Simulation summary

r²SCAN gives Co on Al's site at the antiphase boundary on (112) in NiAl (Pm-3m) (with a shift of 1/2[11-1]) a net atomic charge of Co from Bader analysis, site nearest the fault plane of -0.51 e, a nearest-neighbour distance of Co at the site closest to the fault plane of 2.454 Å, a Bader charge of Co far from the fault of 0.14 e, a Co nearest-neighbour distance far from the fault plane of 2.48 Å and a relaxation volume at a bulk-like site far from the fault plane of -1.1 Å3. r2SCAN+rVV10//rev-vdW-DF2 predicts that HCOOH(ads) → CHOH(ads) + O(ads) on chd-precovered (1.2 nm⁻²) Ru(10$\bar{1}$5) (1.69 nm² cell, chd: 1,3-cyclohexadiene) (remark: the same calculation in rev-vdW-DF2 missed its lab check on clean surfaces' barriers; any barrier to entering the layer is left out) has a transition-state energy relative to the gas-phase reactant of -0.64 eV.